With r2SCAN, we obtain for wurtzite GaN with Zn on 16.7% of the cation sites and Zr on 16.7% of the cation sites ((0001) film at +2% biaxial strain, one quasi-random Ga32Zn8Zr8N48 cell, single domain) (remark: not checked against measurements) a piezoelectric coefficient e33 of 2.16 C m⁻², a piezoelectric coefficient e31 of -0.29 C m⁻², a piezoelectric coefficient e15 of -0.15 C m⁻² and a substrate-clamped piezoelectric coefficient (e31,f) of -1.23 C m⁻². Calculations on AlN (wurtzite), Ca content 8.33% and Sn content 8.33% of cation sites (single-domain, fully relaxed Al₄₀Ca₄Sn₄N₄₈ supercell, one special quasi-random structure) with r2SCAN (remark: not checked against measurements) yield a piezoelectric coefficient e33 of 1.46 C m⁻², a piezoelectric coefficient e31 of -0.60 C m⁻², a piezoelectric coefficient e15 of -0.37 C m⁻² and a substrate-clamped piezoelectric coefficient (e31,f) of -1.09 C m⁻². With r2SCAN+rVV10, we obtain for O-deficient orthorhombic Pca2_1 Hf₀.₇₅Zr₀.₂₅O₂ with uncompensated vacancies on 3.12% of the O sites (zero stress, single Hf₂₄Zr₈O₆₂ SQS, single domain, axis 1 ∥ long axis, axis 3 ∥ P (fluorite reference)) (remark: not checked against measurements) a piezoelectric coefficient e33 of -1.80 C m⁻², a piezoelectric coefficient e31 of -1.47 C m⁻², a piezoelectric coefficient e32 of -1.52 C m⁻², a piezoelectric coefficient e15 of -0.21 C m⁻² and a piezoelectric coefficient e24 of 0.64 C m⁻². Calculations on O-deficient orthorhombic Pca2_1 Hf₀.₂₅Zr₀.₇₅O₂ with uncompensated vacancies on 4.69% of the O sites (zero stress, single Zr₂₄Hf₈O₆₁ SQS, single domain, axis 1 ∥ long axis, axis 3 ∥ P (fluorite reference)) with r2SCAN+rVV10 (remark: not checked against measurements) yield a piezoelectric coefficient e33 of -2.14 C m⁻², a piezoelectric coefficient e31 of -1.40 C m⁻², a piezoelectric coefficient e32 of -1.69 C m⁻², a piezoelectric coefficient e15 of -0.21 C m⁻² and a piezoelectric coefficient e24 of 0.68 C m⁻². Calculations on polar orthorhombic (Pca21) HfO2 with Mg on 9.38% of the cation sites and compensating vacancies on 4.69% of the O sites (stress-free, one quasi-random Hf29Mg3O61 cell, single domain, axis 1 the long one and 3 along the polarization as counted from fluorite) with PBEsol (remark: not checked against measurements; functionals disagree widely) yield a piezoelectric coefficient e33 of -0.90 C m⁻². Calculations on polar orthorhombic ZrO₂ (space group Pca2_1) with 3.12% of the cations replaced by Zn and 3.12% by W (zero stress, single Zr₃₀ZnWO₆₄ SQS, single domain, axis 1 ∥ long axis, axis 3 ∥ P (fluorite reference)) with LDA (remark: not checked against measurements) yield a piezoelectric coefficient e33 of -1.83 C m⁻², a piezoelectric coefficient e31 of -1.55 C m⁻², a piezoelectric coefficient e32 of -1.79 C m⁻², a piezoelectric coefficient e15 of -0.21 C m⁻² and a piezoelectric coefficient e24 of 0.73 C m⁻². With PBEsol, we obtain for the polar Pca2₁ phase of ZrO₂ with 6.25 cat.% Nd and compensating vacancies on 1.56% of O sites (zero stress, single Zr₃₀Nd₂O₆₃ SQS, single domain, axis 1 ∥ long axis, axis 3 ∥ P (fluorite reference)) (remark: not checked against measurements) a piezoelectric coefficient e33 of -1.61 C m⁻², a piezoelectric coefficient e31 of -1.37 C m⁻², a piezoelectric coefficient e32 of -1.78 C m⁻², a piezoelectric coefficient e15 of -0.24 C m⁻² and a piezoelectric coefficient e24 of 0.75 C m⁻². Calculations on In-substituted wurtzite AlN (16.7% cation-site substitution) ((0001) layer biaxially strained by -3%, one quasi-random Al₄₀In₈N₄₈ structure, one polar domain) with r2SCAN+rVV10 (remark: not checked against measurements) yield a piezoelectric coefficient e33 of 0.91 C m⁻², a piezoelectric coefficient e31 of -0.77 C m⁻², a piezoelectric coefficient e15 of -0.56 C m⁻² and a substrate-clamped piezoelectric coefficient (e31,f) of -1.01 C m⁻². With PBEsol, we obtain for polar orthorhombic (Pca21) Hf0.5Zr0.5O2 with Gd on 12.5% of the cation sites and compensating vacancies on 3.12% of the O sites ((111) film at -2% biaxial strain, one quasi-random Hf14Zr14Gd4O62 cell, single domain, axis 1 the long one and 3 along the polarization as counted from fluorite) (remark: not checked against measurements) a piezoelectric coefficient e33 of -1.10 C m⁻², a piezoelectric coefficient e31 of -0.37 C m⁻², a piezoelectric coefficient e32 of -1.09 C m⁻², a piezoelectric coefficient e15 of 0.12 C m⁻² and a piezoelectric coefficient e24 of 0.73 C m⁻². Calculations on polar orthorhombic (Pca21) ZrO2 with Sr on 9.38% of the cation sites and compensating vacancies on 4.69% of the O sites (stress-free, one quasi-random Zr29Sr3O61 cell, single domain, axis 1 the long one and 3 along the polarization as counted from fluorite) with r2SCAN (remark: not checked against measurements) yield a piezoelectric coefficient e33 of -1.09 C m⁻², a piezoelectric coefficient e31 of -0.47 C m⁻², a piezoelectric coefficient e32 of -1.13 C m⁻², a piezoelectric coefficient e15 of 0.14 C m⁻² and a piezoelectric coefficient e24 of 0.71 C m⁻². Calculations on the polar Pca2₁ phase of HfO₂ with 6.25 cat.% Y and compensating vacancies on 1.56% of O sites ((001)-oriented film, ε = 0% (biaxial), one Hf₃₀Y₂O₆₃ special quasirandom structure, monodomain, x1 along the long cell axis, x3 along P referenced to fluorite) with r2SCAN+rVV10 (remark: not checked against measurements) yield a piezoelectric coefficient e33 of -1.34 C m⁻², a piezoelectric coefficient e31 of -1.34 C m⁻², a piezoelectric coefficient e32 of -1.38 C m⁻², a piezoelectric coefficient e15 of -0.19 C m⁻² and a piezoelectric coefficient e24 of 0.60 C m⁻². With PBEsol, we obtain for AlN (wurtzite), Ca content 8.33% and Ti content 8.33% of cation sites ((0001) layer biaxially strained by 0%, one quasi-random Al₄₀Ca₄Ti₄N₄₈ structure, one polar domain) (remark: not checked against measurements) a piezoelectric coefficient e33 of 1.78 C m⁻², a piezoelectric coefficient e31 of -0.59 C m⁻², a piezoelectric coefficient e15 of -0.34 C m⁻² and a substrate-clamped piezoelectric coefficient (e31,f) of -1.35 C m⁻².